Simulation summary

the iodine–thallium neutral-atom pair in isolation (lowest electronic state found, relative to the separated-atom limit) was studied in scalar-relativistic r2SCAN (remark: not checked against measurements; lacks spin-orbit coupling, which matters here), where its interaction energy at a separation of 2 Å equals 3.519 eV, its interaction energy at a separation of 2.2 Å equals -0.600 eV and its interaction energy at a separation of 2.4 Å equals -2.552 eV. one Bi atom on free-standing monolayer 1H-MoS₂ with O substituting both S atoms of one column was studied in RPBE on r2SCAN+rVV10 geometries (remark: the same calculation in r2SCAN+rVV10 missed its lab check), where its maximum binding energy over all sites, relative to the free atom (positive = bound) equals -0.08 eV, its relative energy of the permeation transition state (reference: isolated atom) equals 7.72 eV, its energy at the most stable site relative to an adatom on the pristine sheet equals 0.03 eV and its transition-state energy for passing through the sheet, relative to an adatom on the pristine sheet equals 7.66 eV.